r2SCAN with a full core hole gives an O atom (neighbours Ga at 1.96 Å (which has 4 O), Ga at 1.98 Å (4 O), Zn at 1.98 Å (4 O), Zn at 2.24 Å (4 O); 2.81 Å from the defect) at an O vacancy (charge +2; the missing O was bonded to 2 Ga and 2 Zn; nearest metals Zn at 2.1 Å, Ga at 2.5 Å, Zn at 2.5 Å, Ga at 3.3 Å and Ga at 3.3 Å) in amorphous In-Ga-Zn oxide (In:Ga:Zn = 1:3:6) (remark: such values missed their lab check; a learned potential made the glass; includes a lasting rearrangement of the glass) a ΔE_onset (O K-edge XAS, relative to the same atom without the defect) of 0.30 eV and an O K-edge absorption centroid shift relative to the same atom without the defect of -0.23 eV.

r2SCAN with a full core hole gives the O atom (of those within 4 Å) whose 1s level changes most at an O vacancy (charge +2) in amorphous In-Zn oxide (In:Zn = 2:1) (remark: such values missed their lab check; a learned potential made the glass; some sites aren't minima in HSE06; some sites include a lasting rearrangement of the glass) a chemical shift of the O K-edge NEXAFS onset from the same atom's defect-free value, mean across 35 sites of -0.22 eV, a defect-induced shift of the O K-edge XAS onset for the same atom (lowest of 35 sites) of -1.20 eV, a highest value over 35 sites of the oxygen K-edge X-ray absorption onset shift, referenced to the same atom without the defect of 0.49 eV, a 1σ(ΔE_onset) for O K-edge absorption over 35 sites of 0.36 eV, an avg. O K-edge XAS ΔE_onset (4 sites bonded to 2 In + 1 Zn, ref. same atom without defect) of -0.25 eV and an avg. O K-edge XAS ΔE_onset (3 sites bonded to 2 In + 2 Zn, ref. same atom without defect) of -0.20 eV.

r2SCAN with half a core hole gives an O atom (of a hydroxyl; neighbours Ga at 1.91 Å (which has 5 O), Ga at 2.08 Å (5 O), In at 2.52 Å (6 O); H at 0.978 Å; 0.98 Å from the defect) at interstitial H (charge +1; as a hydroxyl; nearest metals Ga at 2.4 Å, In at 2.4 Å, Ga at 2.6 Å, Ga at 2.6 Å and In at 2.8 Å) in In-Ga-O in the amorphous phase (In:Ga at. ratio 2:1) (remark: such values missed their lab check; a learned potential made the glass; includes a lasting rearrangement of the glass) a ΔE_onset (O K-edge XAS, relative to the same atom without the defect) of 1.77 eV and an O K-edge absorption centroid shift relative to the same atom without the defect of 1.40 eV.

r2SCAN with a full core hole gives an O atom (of a hydroxyl; neighbours Ga at 1.81 Å (which has 4 O), Zn at 1.98 Å (4 O); H at 0.966 Å; 0.97 Å from the defect) at interstitial H (charge +1; as a hydroxyl; nearest metals Ga at 2.4 Å, Zn at 2.6 Å, Ga at 3.2 Å, In at 3.2 Å and Ga at 3.4 Å) in a-InGaZnO4 at a low density of 4.75 g/cm³ (remark: such values missed their lab check; a learned potential made the glass; includes a lasting rearrangement of the glass) a ΔE_onset (O K-edge XAS, relative to the same atom without the defect) of 2.19 eV and an O K-edge absorption centroid shift relative to the same atom without the defect of 0.93 eV.